Calculated properties

Ru(0001) surface with a full monolayer of hydrogen adsorbed at fcc sites, reaction HfCp(NMe2)3 → Hf(NMe2)3* + C5H5* (HfCp(NMe2)3 = (cyclopentadienyl)tris(dimethylamido)hafnium), cell footprint 1.01 nm², gas pressure set to 10 Pa; transition-state theory on r2SCAN+rVV10 (remark: this method missed its lab check on sticking probabilities; a lower, reacted state exists; another reaction may be faster; crowded by its periodic images; with estimated vibrations); log10 of the first-order pre-exponential factor for reaction of the adsorbed species in s⁻¹ at 250 °C: 13.3; lg(k/s⁻¹) for the reaction starting from the adsorbed state, 250 °C: -4.5
dried amorphous SiO2, with strained, exposed Si and 1.4 free OH per nm², reaction SiH4 → SiH3* + H*, 1.45 nm² cell, gas at 10 Pa; transition-state theory on r2SCAN+rVV10 (remark: this method missed its lab check on sticking probabilities; one patch of a glass that a learned potential made; the slab has a lower form; with estimated vibrations); log10 of the first-order pre-exponential factor for reaction of the adsorbed species in s⁻¹ at 250 °C: 11.0; lg(k/s⁻¹) for the reaction starting from the adsorbed state, 250 °C: 7.5